## monoclinic HfO2, hafnium–oxygen divacancy (V(Hf)–V(O)), charge -3, spin 1/2, on the O site with 3 Hf at a mean 2.08 Å, about C1 symmetry, nucleus: Hf with 6 O at 2.04 to 2.24 Å, 3.38 Å from the atom with the most spin
r²SCAN on HSE06 geometries results
remark: hardly checked against measurements for such a metal; the orbital term is left out, and may be large; the isotropic part lacks core polarization
isotropic hyperfine coupling constant of ¹⁷⁷Hf: 152 MHz
dipolar ¹⁷⁷Hf hyperfine coupling constant T (A∥ = a_iso + 2T): 10.6 MHz

## ordered Hf0.5Zr0.5O2 in Pc, no. 7, Al atom occupying a Hf lattice site (Al(Hf)), polar orthorhombic phase, Hf and Zr in alternate (001) planes, charge 0, spin 1/2, about C1 symmetry, nucleus: Hf with 7 O at 2.04 to 2.27 Å, 3.73 Å from the atom with the most spin
DD-PBE0 on HSE06 geometries results
remark: a lower, rearranged state exists; the isotropic part lacks core polarization
isotropic hyperfine coupling constant of ¹⁷⁷Hf: -4.20 MHz
dipolar ¹⁷⁷Hf hyperfine coupling constant T (A∥ = a_iso + 2T): 0.12 MHz

## HfSiO4 in I41/amd, vacancy of Hf, charge -1, spin 1/2, about C1 symmetry, nucleus: Hf with 8 O at 2.10 to 2.26 Å, 4.55 Å from the atom with the most spin
PBEsol on HSE06 geometries results
remark: this charge is never the stable one; the isotropic part lacks core polarization
isotropic hyperfine coupling constant of ¹⁷⁷Hf: -1.33 MHz
dipolar ¹⁷⁷Hf hyperfine coupling constant T (A∥ = a_iso + 2T): 0.15 MHz